DFT results

tetragonal CaGe₃ (I4/mmm) by r2SCAN+rVV10 -> bulk modulus B0 58 GPa
orthorhombic GdClF₂ (Cmcm) by DFT-r2SCAN -> bulk modulus B0 74 GPa
MnPd14Sb (P4/mmm) by DFT-r2SCAN -> bulk modulus B0 175 GPa
CsCl-type LuAg by DFT-r2SCAN -> bulk modulus B0 80 GPa
tetragonal Na₈TbPaMo₈O₃₂ (I4̄) by DFT-r2SCAN -> bulk modulus B0 47 GPa
tetragonal ordered YMg₀.₇₅Zn₀.₂₅ (P4/mmm) by r2SCAN+rVV10 -> bulk modulus B0 48 GPa
monoclinic CaNi(SO₄)₂ (C2/m) by r2SCAN+U -> bulk modulus B0 70 GPa
rhombohedral Rb₂Ca(CO₃)₂ (R3̄m) by DFT-r2SCAN -> bulk modulus B0 47 GPa
trigonal K₈Li₈Pb₇AlF₄₈ (P312) by DFT-r2SCAN -> bulk modulus B0 28 GPa
monoclinic zinc diarsenide by DFT-r2SCAN -> bulk modulus B0 60 GPa; vs measured: bulk modulus = 56 GPa
monoclinic Sc₄N (C2/c) by DFT-r2SCAN -> bulk modulus B0 77 GPa
monoclinic Hf₈C₂N₃ (C2/m) by DFT-r2SCAN -> bulk modulus B0 201 GPa